Calculated properties

Compound & Space group & Case & Method & Remark & ΔE$_{f}$ [eV atom⁻¹] & observed \\
\hline
In5 S1 Se2 Te2 & R3m & - & r2SCAN & - & -0.47 & - \\
Al5 Co4 V1 & P4/mmm & - & SCAN+rVV10 & doubtful: it includes the strain energy of another functional's geometry & -0.59 & - \\
As1 Sc1 Sr1 & P4/nmm & - & OFR2 & doubtful: it includes the strain energy of another functional's geometry & -0.97 & - \\
Mo1 N3 Ta2 & P$\bar{6}$2m & - & PET-OMAD-S (machine-learned potential) & - & -1.13 & - \\
Pd8AuIn2 & Immm & - & PET-OMat-S (machine-learned potential) & - & -0.28 & - \\
TaVMnOs & I4/mmm & - & MS-PBEl & doubtful: it includes the strain energy of another functional's geometry & -0.28 & - \\
ordered InAs$_{0.2}$Sb$_{0.8}$ & R$\bar{3}$m & - & PET-OMAD-S (machine-learned potential) & - & 0.00 & - \\
PdAu2In3Sn & P-1 & - & PET-OMAD-S (machine-learned potential) & - & -0.27 & - \\
Cd2 Ge1 P1 Sb3 Sn1 & P1 & - & r2SCAN+D3(BJ) & doubtful: it includes the strain energy of another functional's geometry & -0.03 & - \\
Co3 Fe2 Ge1 Mn6 & Amm2 & - & PBEsol & - & 0.01 & - \\
In2Ga4Te3Se3 & Cm & sheet, 1 layer & MACE-MPA-0+D3(BJ) (machine-learned potential) & - & -0.32 & - \\
γ2-Mn5Al8 & R3m & - & LDA & doubtful: it includes the strain energy of another functional's geometry & -0.08 & formation enthalpy -40.8 kcal/mol (298 K) \\
Ga2 Pd3 Sn1 Sr3 & Amm2 & - & r2SCAN & - & -0.67 & - \\
Cu1 Mg11 Y1 & C2/m & - & PBEsol & - & -0.02 & - \\
Al5 As1 N2 Sb2 & Imm2 & - & optB88-vdW & doubtful: it includes the strain energy of another functional's geometry & -0.56 & - \\
Ge1 In2 S1 Te2 & P3m1 & - & r2SCAN & - & -0.27 & - \\
Al1 In1 S1 Se1 & Pnma & - & HSE06 & doubtful: it includes the strain energy of another functional's geometry & -0.78 & - \\
C2 N5 Nb4 Ta3 & P3m1 & - & r2SCAN+SOC & - & -1.06 & - \\
Rh1 Ru1 & P$\bar{3}$m1 & - & PBEsol & - & -0.01 & - \\
Ti2MoCo3Si3 & Amm2 & - & TM & doubtful: it includes the strain energy of another functional's geometry & -0.77 & - \\
V5Al2 & C2/m & - & HSE06 & doubtful: it includes the strain energy of another functional's geometry & -0.23 & - \\
Ba3Ag4In2 & C2/m & - & PET-MAD-S 1.6 (machine-learned potential) & - & -0.38 & - \\
MoB (molybdenum monoboride) & Pnma & - & HSE06 & - & -0.50 & MoB (phase not stated): formation enthalpy -21 kcal/mol (298 K) \\
As2 Bi2 O4 Se3 & Amm2 & - & PBEsol & - & -0.68 & - \\
N7 Nb1 Ti2 Zr4 & R$\bar{3}$m & - & optB86b-vdW & doubtful: it includes the strain energy of another functional's geometry & -1.84 & - \\
Al5 Pt1 Rh4 & P4/mmm & - & r2SCAN & - & -1.12 & - \\
Cu1 Rb1 Te3 & C2/c & - & PET-OMAD-S (machine-learned potential) & doubtful: it relaxed to a cell whose proportions differ from the given one's by over 8% & -0.33 & - \\
β-osmium tetraphosphide & - & - & r2SCAN & - & -0.47 & - \\
Co3 Fe3 Ni2 Pt2 & P4mm & - & r2SCAN & - & -0.17 & - \\
O6 Pb3 Sn1 & R$\bar{3}$ & - & HSE06 & - & -1.08 & - \\
KICl$_{2}$ (potassium dichloroiodate(I)) & C2/c & - & r2SCAN+D3(BJ)-ATM+SOC & - & -1.37 & - \\
Br2 Cl4 Cs2 Te1 & I4/mmm & - & PET-OMAD-S (machine-learned potential) & - & -1.32 & - \\